Computed values

HSE06 hybrid DFT gives LiLaCoCu (space group C2) a theoretical band gap of 0.00 eV.

r2SCAN meta-GGA gives MgMn3SeTe3 (space group C2) (same cell size and shape as MgMn3STe3) a total magnetic moment per atom of 0.00 Bohr magnetons per atom.

r2SCAN meta-GGA gives Ba2C (space group P4/nmm) an atomic volume of 48.1 Å3/atom.

In the lab, SrCrO4 (monoclinic, P21/c) shows a formation enthalpy of -1435 kJ/mol. mBEEF gives SrCrO4 (space group I41/amd) (remark: doubtful: it includes the strain energy of another functional's geometry) a formation energy from the elements of -2.53 eV per atom.

r2SCAN meta-GGA gives Ga2AlAs3 (space group P3m1) (at 1 gigapascals) (remark: doubtful: two programs disagree under PBEsol) a c-axis component of the lattice thermal conductivity tensor at 300 K of 33.14 W/m-K.

r2SCAN meta-GGA predicts that MoSi2 (space group P4/mmm) (same cell size and shape as FeSi2) has a N(E) within ~0.2 eV of E_F of 0.593 states/eV per atom and a ⟨v_F⟩ of 4.007 10⁵ m/s.

r2SCAN meta-GGA gives ordered Sn0.5Ge2.5N4 (space group F-43m) a CBM effective mass of 0.18 m₀.

PET-OMat-S (machine-learned potential) gives PdSi2 (space group Fm-3m) an atomic volume of 16.3 Å3/atom.

PET-OMat-S (machine-learned potential) gives K2Na2HfTe4 (space group C222) an atomic volume of 43.5 Å3/atom.

rVV10 gives NaH2N (space group P-421m) (-1.5% biaxial strain in the (001) plane, other dimensions held) a theoretical direct band gap of 2.447 eV.

PBEsol+U+SOC gives RbFeO6Cl (space group P312) a total magnetic moment per atom of 0.22 Bohr magnetons per atom.

r2SCAN+D3(BJ) predicts that Ta2CdCl6 (space group C2/m) (on the lattice of V2CdCl6) (remark: without LO-TO splitting) has an ω_max(Γ) of 331 1/cm.

GGA-PBEsol gives CaBi2O6 (space group P-31m) a softest optical mode frequency at q = 0 (negative if unstable) of 71.69 1/cm, an average electronic part of the relative permittivity of 4.748 and an isotropically averaged refractive index n(λ → ∞) of 2.179.

GGA-PBEsol predicts that AgZn3InSe5 (space group P1) has a formation energy from the elements of -0.54 eV per atom.

r2SCAN meta-GGA predicts that AlInPBi (space group Pmm2) (remark: without LO-TO splitting) has an ω_max(Γ) of 350 1/cm.

HSE06 hybrid DFT predicts that zinc-blende GaSb (space group F-43m) has an atomic volume of 28.9 Å3/atom.